First-principles data

hexagonal antiperovskite Ba₃BiN by r2SCANh -> calculated bandgap energy 1.6 eV